Relaxed structures from a DFT study of Zn at the coincidence interface of Ru(0001) with O-terminated α-quartz SiO2(0001)

They can include metastable forms and reference structures, such as a clean host or a free molecule. Learned potentials proposed many of the starting structures, and made any amorphous part.

A periodic cell (O48Ru90Si20Zn), relaxed in r2SCAN with the first 25 atoms held:
159
Lattice="9.4652 2.342 0 -6.7608 7.0261 0 0.3336 -0.0335 25.4261" pbc="T T T"
Si 2.09 1.326 21.896
Si 6.592 3.058 21.914
Si 3.557 6.033 21.892
Si -1.089 5.077 21.99
O 6.552 4.449 22.728
O 3.452 4.636 22.679
O 1.813 2.608 22.83
O -4.709 7.048 22.891
O 6.249 1.89 23.028
O -1.665 6.231 23.013
O 3.222 7.204 22.991
O -0.812 3.856 23.058
Ru -3.401 7.061 24.588
Ru -0.599 7.055 24.646
Ru 7.449 2.318 24.739
Ru -0.624 2.4 24.715
Ru 2.076 2.408 24.726
Ru 4.856 2.367 24.683
Ru -1.95 4.682 24.677
Ru 0.694 4.678 24.705
Ru 3.458 4.68 24.659
Ru 6.185 4.686 24.655
Ru 2.101 7.044 24.679
Ru -5.979 7.071 24.673
Ru 4.692 7.06 24.674
Ru 1.765 0.832 1.288
Ru -2.316 3.177 1.302
Ru 0.404 3.176 1.325
Ru 3.117 3.18 1.303
Ru 5.807 3.201 1.318
Ru 8.524 3.176 1.297
Ru -3.659 5.539 1.265
Ru -0.96 5.54 1.288
Ru 1.754 5.519 1.277
Ru 4.463 5.523 1.277
Ru -2.298 7.858 1.279
Ru 0.401 7.864 1.328
Ru 3.089 7.87 1.311
Ru -0.948 2.403 3.447
Ru 1.766 2.403 3.429
Ru 4.458 2.403 3.429
Ru 7.172 2.413 3.446
Ru -2.311 4.749 3.42
Ru 0.413 4.75 3.423
Ru 5.802 4.753 3.432
Ru -6.353 7.093 3.437
Ru -3.647 7.088 3.431
Ru -0.949 7.09 3.435
Ru 1.758 7.08 3.43
Ru 4.463 7.086 3.423
Ru 3.112 4.747 3.453
Ru 1.768 0.837 5.575
Ru -2.296 3.188 5.565
Ru 0.414 3.188 5.586
Ru 3.118 3.187 5.573
Ru 5.814 3.186 5.598
Ru 8.527 3.182 5.57
Ru -3.648 5.532 5.568
Ru -0.943 5.528 5.567
Ru 1.763 5.525 5.573
Ru 4.465 5.531 5.574
Ru -2.293 7.867 5.565
Ru 0.408 7.868 5.566
Ru 3.115 7.865 5.597
Ru -0.939 2.408 7.705
Ru 1.771 2.399 7.697
Ru 4.474 2.402 7.713
Ru 7.172 2.405 7.709
Ru -2.279 4.746 7.704
Ru 0.411 4.746 7.704
Ru 3.121 4.745 7.729
Ru 5.82 4.74 7.704
Ru -6.332 7.093 7.715
Ru -3.635 7.091 7.722
Ru -0.948 7.095 7.719
Ru 1.761 7.086 7.704
Ru 4.479 7.082 7.713
Ru -2.284 3.175 9.816
Ru 0.415 3.166 9.822
Ru 8.531 3.19 9.815
Ru -3.614 5.54 9.843
Ru 1.795 5.509 9.829
Ru 4.445 5.492 9.837
Ru 3.118 7.847 9.809
Ru 0.391 7.865 9.84
Ru 1.816 0.824 9.863
Ru 3.136 3.222 9.854
Ru 5.819 3.168 9.883
Ru -0.938 5.56 9.854
Ru -2.299 7.859 9.886
Ru 0.452 4.688 11.817
Ru -6.369 7.058 11.809
Ru 4.46 7.12 11.838
Ru -0.927 2.407 11.871
Ru 1.753 2.406 11.851
Ru 7.285 2.409 11.884
Ru 4.471 2.495 11.916
Ru -2.265 4.649 11.861
Ru 5.855 4.787 11.905
Ru 1.726 7.104 11.853
Ru -0.836 7.072 11.994
Ru -3.722 6.953 12.056
Zn 3.186 4.854 12.524
O -2.272 7.942 13.391
O 8.87 2.148 13.569
O -3.007 3.682 13.572
O 1.437 4.583 13.64
O -4.569 5.765 13.69
O 0.422 6.982 13.662
O -0.823 2.375 13.832
O 3.714 3.25 13.755
Si -0.371 1.044 14.613
Si 4.394 2.07 14.625
Si -3.783 4.665 14.612
Si 0.937 5.777 14.633
O 1.162 1.263 15.09
O 5.845 2.558 15.121
O 4.711 6.093 15.521
O 2.141 6.393 15.509
O -0.143 5.15 15.635
O -2.728 5.403 15.584
O 3.585 1.523 15.898
O 8.291 2.973 15.956
Si 2.06 1.321 16.423
Si 6.808 2.571 16.424
Si 3.395 6.029 16.447
Si -1.47 4.996 16.515
O 3.226 4.543 17.048
O -1.603 3.483 17.053
O -0.022 8.125 17.072
O -4.821 6.982 17.248
O 1.645 2.532 17.414
O 6.397 3.673 17.536
O 3.482 7.04 17.689
O -1.412 5.994 17.778
Si 2.357 3.77 18.173
Si 7.196 4.913 18.213
Si -0.752 7.368 18.299
Si -5.487 6.058 18.388
O 4.825 1.236 18.903
O 1.236 4.723 18.851
O 6.094 5.771 19.009
O 2.666 9.064 19.052
O -1.121 2.07 19.235
O 3.308 3.29 19.372
O 0.359 7.097 19.436
O -4.343 5.79 19.503
Si 1.154 5.831 20.036
Si -0.42 0.882 20.08
Si 4.303 2.232 20.052
Si -3.563 4.537 20.163
O 2.624 6.203 20.571
O 0.964 1.363 20.738
O 5.53 3.037 20.705
O -2.113 4.918 20.764
O 3.541 1.376 21.185
O 8.046 2.742 21.257
O 0.355 5.345 21.348
O 5.055 6.308 21.387

A slab (O48Ru90Si20Zn), relaxed in r2SCAN with the first 25 atoms held:
159
Lattice="9.4652 2.342 0 -6.7608 7.0261 0 0 0 37.14" pbc="T T F"
Si 2.09 1.326 15.209
Si 6.592 3.058 15.228
Si 3.557 6.033 15.206
Si -1.089 5.077 15.303
O 6.552 4.449 16.041
O 3.452 4.636 15.992
O 1.813 2.608 16.143
O -4.709 7.048 16.205
O 6.249 1.89 16.342
O -1.665 6.231 16.326
O 3.222 7.204 16.305
O -0.812 3.856 16.372
Ru -3.401 7.061 17.901
Ru -0.624 2.4 18.028
Ru 2.076 2.408 18.04
Ru 4.856 2.367 17.996
Ru -1.95 4.682 17.99
Ru 0.694 4.678 18.018
Ru 3.458 4.68 17.973
Ru 6.185 4.686 17.969
Ru 2.101 7.044 17.993
Ru -5.979 7.071 17.987
Ru -0.599 7.055 17.959
Ru 4.692 7.06 17.988
Ru 7.449 2.318 18.052
O -1.026 1.632 6.496
O 3.565 2.668 6.602
O -4.174 4.885 6.571
O 0.578 6.059 6.559
O -0.001 7.234 7.498
O -1.491 2.722 7.59
O 3.099 3.802 7.647
O -4.782 6.005 7.561
Si -0.612 1.43 8.046
Si 4.044 2.575 8.146
Si 0.901 6.047 8.144
Si -3.843 4.816 8.151
O 0.887 1.58 8.558
O 5.556 2.833 8.574
O -2.417 5.201 8.748
O 2.346 6.385 8.73
O 8.148 2.681 8.994
O 4.935 6.064 9.124
O 3.421 1.503 9.177
O 0.187 5.014 9.158
Si 6.694 2.539 9.673
Si 1.921 1.337 9.766
Si -1.275 4.871 9.832
Si 3.469 5.97 9.805
O -0.183 8.071 10.275
O -1.436 3.369 10.402
O 3.211 4.478 10.377
O -4.976 6.906 10.442
O 1.651 2.444 10.918
O 6.555 3.591 10.897
O -1.417 5.908 11.07
O 3.397 6.966 11.073
Si -2.201 2.537 11.562
Si 2.36 3.744 11.55
Si -0.81 7.32 11.564
Si -5.544 6.021 11.676
O 4.778 1.181 12.213
O 1.245 4.71 12.205
O 6.136 5.781 12.272
O 2.642 9.063 12.371
O -1.115 2.092 12.666
O 3.357 3.324 12.735
O -4.344 5.785 12.748
O 0.351 7.098 12.671
Si 1.144 5.862 13.34
Si -0.417 0.859 13.432
Si 4.315 2.206 13.369
Si -3.562 4.538 13.434
O 2.6 6.241 13.905
O 0.983 1.335 14.05
O 5.572 2.992 13.991
O -2.129 4.923 14.083
O 3.551 1.375 14.518
O 8.068 2.717 14.624
O 5.04 6.297 14.646
O 0.337 5.392 14.656
Ru -0.608 0.8 20.033
Ru 2.095 0.8 20.024
Ru -1.986 3.146 20.042
Ru 3.448 3.148 20.047
Ru -3.328 5.506 20.004
Ru -0.628 5.507 20.025
Ru 2.084 5.487 20.019
Ru 4.795 5.492 20.02
Ru -1.966 7.825 20.02
Ru 3.419 7.84 20.044
Ru 0.734 3.142 20.063
Ru 6.139 3.17 20.057
Ru 0.733 7.832 20.069
Ru -0.623 2.37 22.181
Ru 2.09 2.371 22.17
Ru 4.785 2.369 22.169
Ru 7.499 2.38 22.182
Ru -1.985 4.719 22.16
Ru 0.738 4.718 22.169
Ru 3.437 4.716 22.174
Ru 6.13 4.726 22.174
Ru 2.083 7.05 22.17
Ru -6.028 7.064 22.192
Ru -3.321 7.056 22.162
Ru -0.622 7.057 22.171
Ru 4.791 7.056 22.163
Ru -0.617 0.811 24.318
Ru 2.086 0.811 24.321
Ru -1.972 3.157 24.317
Ru 0.732 3.155 24.333
Ru 3.438 3.157 24.317
Ru 6.138 3.155 24.322
Ru -3.326 5.498 24.326
Ru -0.622 5.495 24.313
Ru 2.083 5.494 24.318
Ru 4.787 5.498 24.317
Ru -1.971 7.837 24.318
Ru 0.731 7.838 24.33
Ru 3.438 7.838 24.32
Ru 2.084 2.375 26.45
Ru -3.323 7.059 26.447
Ru 2.087 7.06 26.446
Ru 4.788 7.06 26.448
Ru -0.622 2.374 26.45
Ru 4.792 2.374 26.454
Ru 7.493 2.374 26.452
Ru -1.976 4.718 26.454
Ru 0.732 4.713 26.455
Ru 3.435 4.715 26.457
Ru 6.141 4.72 26.452
Ru -6.027 7.058 26.462
Ru -0.618 7.061 26.454
Ru -0.605 0.803 28.559
Ru 2.069 0.806 28.559
Ru 3.444 3.145 28.586
Ru -1.975 3.158 28.589
Ru 0.73 3.156 28.594
Ru 6.145 3.168 28.588
Ru -3.322 5.5 28.594
Ru -0.621 5.498 28.583
Ru 2.083 5.495 28.588
Ru 4.776 5.496 28.586
Ru -1.968 7.84 28.591
Ru 0.733 7.836 28.592
Ru 3.438 7.857 28.562
Ru -0.641 2.386 30.636
Ru 2.096 2.392 30.634
Ru 4.837 2.386 30.633
Ru 7.474 2.375 30.633
Ru -1.95 4.692 30.64
Ru 0.743 4.748 30.639
Ru 3.42 4.669 30.635
Ru 6.107 4.756 30.633
Ru 2.086 7.039 30.634
Ru 4.795 7.046 30.634
Ru -3.304 7.071 30.636
Ru -0.653 7.053 30.64
Zn -6.028 7.062 30.875

A slab (O48Ru91Si20Zn), relaxed in r2SCAN with the first 25 atoms held:
160
Lattice="9.4652 2.342 0 -6.7608 7.0261 0 0 0 37.14" pbc="T T F"
Si 2.09 1.326 15.209
Si 6.592 3.058 15.228
Si 3.557 6.033 15.206
Si -1.089 5.077 15.303
O 6.552 4.449 16.041
O 3.452 4.636 15.992
O 1.813 2.608 16.143
O -4.709 7.048 16.205
O 6.249 1.89 16.342
O -1.665 6.231 16.326
O 3.222 7.204 16.305
O -0.812 3.856 16.372
Ru -3.401 7.061 17.901
Ru -0.624 2.4 18.028
Ru 2.076 2.408 18.04
Ru 4.856 2.367 17.996
Ru -1.95 4.682 17.99
Ru 0.694 4.678 18.018
Ru 3.458 4.68 17.973
Ru 6.185 4.686 17.969
Ru 2.101 7.044 17.993
Ru -5.979 7.071 17.987
Ru -0.599 7.055 17.959
Ru 4.692 7.06 17.988
Ru 7.449 2.318 18.052
O -1.027 1.627 6.494
O 3.566 2.668 6.602
O -4.173 4.886 6.569
O 0.579 6.058 6.555
O -0.004 7.23 7.496
O -1.49 2.72 7.586
O 3.101 3.804 7.645
O -4.783 6.004 7.56
Si -0.611 1.428 8.044
Si 4.045 2.577 8.146
Si -3.844 4.814 8.149
Si 0.9 6.044 8.14
O 0.889 1.578 8.554
O 5.558 2.834 8.573
O -2.419 5.199 8.749
O 2.343 6.383 8.729
O 8.15 2.682 8.996
O 4.933 6.061 9.12
O 3.421 1.506 9.179
O 0.187 5.007 9.151
Si 6.694 2.539 9.673
Si 1.921 1.338 9.764
Si -1.274 4.868 9.829
Si 3.468 5.97 9.803
O -0.183 8.071 10.273
O -1.436 3.366 10.399
O 3.211 4.478 10.376
O -4.975 6.908 10.442
O 1.647 2.445 10.915
O 6.554 3.59 10.898
O -1.412 5.906 11.067
O 3.397 6.968 11.069
Si 2.36 3.743 11.549
Si -2.2 2.536 11.561
Si -0.808 7.319 11.562
Si -5.544 6.022 11.674
O 1.246 4.708 12.206
O -1.981 8.203 12.214
O 6.137 5.782 12.27
O 2.642 9.063 12.37
O -1.114 2.092 12.665
O 3.359 3.32 12.732
O -4.344 5.785 12.747
O 0.354 7.097 12.668
Si 1.145 5.861 13.34
Si -0.417 0.859 13.432
Si 4.316 2.203 13.368
Si -3.562 4.538 13.433
O 2.6 6.241 13.905
O 0.984 1.334 14.049
O 5.572 2.99 13.991
O -2.129 4.922 14.083
O 3.552 1.375 14.518
O 8.068 2.717 14.623
O 5.039 6.295 14.645
O 0.337 5.393 14.656
Ru -0.611 0.802 20.036
Ru 2.095 0.801 20.029
Ru -1.986 3.145 20.041
Ru 3.447 3.147 20.046
Ru -3.328 5.505 20.005
Ru -0.628 5.506 20.025
Ru 2.084 5.487 20.019
Ru 4.795 5.492 20.02
Ru -1.967 7.826 20.02
Ru 3.419 7.838 20.048
Ru 0.734 3.143 20.062
Ru 6.14 3.17 20.056
Ru 0.732 7.831 20.069
Ru -0.625 2.371 22.184
Ru 2.092 2.371 22.174
Ru 4.784 2.371 22.171
Ru 7.498 2.381 22.185
Ru -1.984 4.718 22.159
Ru 0.738 4.718 22.168
Ru 3.438 4.716 22.175
Ru 6.129 4.725 22.177
Ru 2.083 7.048 22.173
Ru -6.029 7.064 22.178
Ru -3.32 7.058 22.165
Ru -0.624 7.057 22.171
Ru 4.79 7.055 22.166
Ru -0.619 0.814 24.316
Ru 2.087 0.811 24.321
Ru -1.971 3.156 24.321
Ru 0.73 3.156 24.324
Ru 3.435 3.156 24.317
Ru 6.139 3.155 24.323
Ru -3.325 5.498 24.312
Ru -0.623 5.494 24.315
Ru 2.083 5.494 24.317
Ru 4.786 5.499 24.317
Ru -1.973 7.836 24.319
Ru 0.729 7.839 24.317
Ru 3.436 7.837 24.321
Ru 2.085 7.06 26.448
Ru 4.787 7.059 26.449
Ru -0.621 2.375 26.461
Ru 2.083 2.375 26.457
Ru 4.789 2.374 26.45
Ru 7.492 2.374 26.454
Ru -1.972 4.717 26.456
Ru 0.73 4.716 26.457
Ru 3.436 4.715 26.455
Ru 6.141 4.719 26.455
Ru -6.028 7.058 26.451
Ru -3.323 7.059 26.451
Ru -0.62 7.057 26.454
Ru -0.619 0.806 28.585
Ru 2.087 0.814 28.589
Ru -1.973 3.156 28.587
Ru 0.732 3.155 28.588
Ru 3.438 3.152 28.59
Ru 6.136 3.156 28.59
Ru -3.331 5.5 28.587
Ru -0.621 5.498 28.587
Ru 2.09 5.503 28.584
Ru 4.787 5.495 28.588
Ru -1.97 7.843 28.592
Ru 0.73 7.842 28.589
Ru 3.436 7.839 28.596
Ru -0.625 2.318 30.65
Ru 2.075 2.382 30.643
Ru 4.788 2.376 30.637
Ru 7.486 2.374 30.635
Ru -2.022 4.75 30.648
Ru 0.783 4.744 30.649
Ru 3.441 4.714 30.637
Ru 6.148 4.723 30.642
Ru 4.786 7.049 30.637
Ru -6.021 7.066 30.636
Ru -3.323 7.066 30.634
Ru -0.62 7.051 30.642
Ru 2.077 7.066 30.635
Zn -0.62 3.939 32.633

A slab (O48Ru91Si20Zn), relaxed in r2SCAN with the first 25 atoms held:
160
Lattice="9.4652 2.342 0 -6.7608 7.0261 0 0 0 37.14" pbc="T T F"
Si 2.09 1.326 15.209
Si 6.592 3.058 15.228
Si 3.557 6.033 15.206
Si -1.089 5.077 15.303
O 6.552 4.449 16.041
O 3.452 4.636 15.992
O 1.813 2.608 16.143
O -4.709 7.048 16.205
O 6.249 1.89 16.342
O -1.665 6.231 16.326
O 3.222 7.204 16.305
O -0.812 3.856 16.372
Ru -3.401 7.061 17.901
Ru -0.624 2.4 18.028
Ru 2.076 2.408 18.04
Ru 4.856 2.367 17.996
Ru -1.95 4.682 17.99
Ru 0.694 4.678 18.018
Ru 3.458 4.68 17.973
Ru 6.185 4.686 17.969
Ru 2.101 7.044 17.993
Ru -5.979 7.071 17.987
Ru -0.599 7.055 17.959
Ru 4.692 7.06 17.988
Ru 7.449 2.318 18.052
O -1.026 1.628 6.495
O 3.567 2.667 6.602
O -4.173 4.885 6.569
O 0.58 6.057 6.556
O -0.003 7.23 7.496
O -1.489 2.72 7.587
O 3.101 3.803 7.646
O -4.783 6.004 7.56
Si -0.61 1.428 8.045
Si 4.045 2.577 8.146
Si -3.843 4.814 8.15
Si 0.901 6.043 8.141
O 0.889 1.579 8.555
O 5.558 2.834 8.574
O -2.418 5.199 8.749
O 2.344 6.383 8.729
O 8.151 2.682 8.996
O 4.934 6.062 9.121
O 3.422 1.506 9.179
O 0.187 5.008 9.153
Si 6.695 2.539 9.674
Si 1.921 1.338 9.765
Si -1.273 4.868 9.829
Si 3.469 5.969 9.803
O -0.183 8.071 10.273
O -1.436 3.366 10.4
O 3.212 4.478 10.376
O -4.974 6.908 10.442
O 1.648 2.445 10.916
O 6.555 3.59 10.899
O -1.412 5.907 11.068
O 3.397 6.968 11.07
Si 2.361 3.743 11.549
Si -2.2 2.537 11.561
Si -0.808 7.319 11.563
Si -5.544 6.022 11.675
O 1.246 4.709 12.205
O -1.982 8.204 12.213
O 6.137 5.782 12.27
O 2.642 9.063 12.37
O -1.114 2.092 12.666
O 3.358 3.321 12.733
O -4.345 5.785 12.748
O 0.353 7.098 12.669
Si 1.145 5.862 13.34
Si -0.417 0.859 13.432
Si 4.316 2.204 13.368
Si -3.562 4.538 13.433
O 2.6 6.241 13.905
O 0.984 1.334 14.049
O 5.573 2.99 13.991
O -2.129 4.923 14.083
O 3.552 1.375 14.518
O 8.068 2.717 14.623
O 5.039 6.295 14.645
O 0.337 5.393 14.655
Ru -0.61 0.801 20.036
Ru 2.095 0.801 20.029
Ru -1.986 3.145 20.041
Ru 3.448 3.147 20.046
Ru -3.328 5.505 20.004
Ru -0.628 5.506 20.025
Ru 2.084 5.486 20.018
Ru 4.794 5.493 20.019
Ru -1.967 7.826 20.02
Ru 3.419 7.838 20.048
Ru 0.734 3.143 20.063
Ru 6.14 3.169 20.056
Ru 0.732 7.831 20.069
Ru -0.625 2.37 22.184
Ru 2.091 2.371 22.173
Ru 4.784 2.371 22.171
Ru 7.498 2.381 22.185
Ru -1.985 4.717 22.159
Ru 0.739 4.718 22.168
Ru 3.437 4.716 22.176
Ru 6.129 4.725 22.177
Ru 2.084 7.047 22.173
Ru -6.028 7.063 22.179
Ru -3.321 7.057 22.165
Ru -0.624 7.057 22.169
Ru 4.79 7.055 22.168
Ru -0.619 0.812 24.317
Ru 2.086 0.809 24.321
Ru -1.973 3.155 24.319
Ru 0.731 3.155 24.319
Ru 3.438 3.157 24.318
Ru 6.138 3.155 24.323
Ru -3.327 5.497 24.315
Ru -0.624 5.494 24.311
Ru 2.086 5.495 24.319
Ru 4.787 5.499 24.324
Ru -1.974 7.838 24.317
Ru 0.731 7.838 24.316
Ru 3.436 7.835 24.322
Ru -1.973 4.718 26.45
Ru 0.727 4.717 26.448
Ru -0.62 7.057 26.446
Ru -0.621 2.374 26.453
Ru 2.083 2.375 26.451
Ru 4.79 2.374 26.452
Ru 7.493 2.37 26.454
Ru 3.438 4.717 26.466
Ru 6.138 4.718 26.461
Ru -6.028 7.059 26.453
Ru -3.322 7.06 26.45
Ru 2.084 7.057 26.45
Ru 4.787 7.057 26.462
Ru -0.62 0.814 28.587
Ru 2.083 0.814 28.587
Ru 3.437 3.148 28.582
Ru 6.142 3.148 28.584
Ru -1.967 3.16 28.581
Ru 0.733 3.154 28.587
Ru -3.318 5.503 28.584
Ru -0.624 5.499 28.598
Ru 2.075 5.499 28.582
Ru 4.788 5.497 28.604
Ru -1.969 7.841 28.6
Ru 0.733 7.835 28.599
Ru 3.43 7.842 28.584
Ru -0.624 2.381 30.634
Ru 2.089 2.376 30.634
Ru 4.789 2.376 30.641
Ru 7.493 2.379 30.638
Ru -1.974 4.719 30.641
Ru 0.733 4.713 30.637
Ru 3.389 4.693 30.65
Ru 6.185 4.69 30.649
Ru -6.032 7.056 30.634
Ru -3.327 7.059 30.636
Ru -0.621 7.06 30.641
Ru 2.085 7.059 30.641
Ru 4.789 7.112 30.65
Zn 4.788 5.496 32.623
